Computed values

Compound, Symmetry, System, Theory, Result
intermetallic Co2Cu2Al(0 0 1), No. 139, t_film = 7.3 Å, PBE, ⟨d_NN⟩ 2.463 Å; separation of the film's two opposite outermost atomic planes 5.755 Å; minimum interatomic distance 2.455 Å
ordered SnS0.5Se1.5, No. 11, "two-dimensional (2D) nanosheet, 2 layers thick", r2SCAN+D3(BJ), ⟨d_NN⟩ 2.640 Å; thickness between the outermost atoms 9.488 Å; average interlayer spacing 6.213 Å
YSc4N5 (yttrium scandium nitride), No. 12, "(1 0 0)-oriented surface, t_film = 14.1 Å", PBE, ⟨d_NN⟩ 2.160 Å; separation of the film's two opposite outermost atomic planes 12.63 Å; minimum interatomic distance 2.021 Å
ordered K0.5Rb0.5Au(1 1 0), No. 225, t_film = 11.6 Å, PBE, ⟨d_NN⟩ 3.474 Å; separation of the film's two opposite outermost atomic planes 9.042 Å; minimum interatomic distance 3.414 Å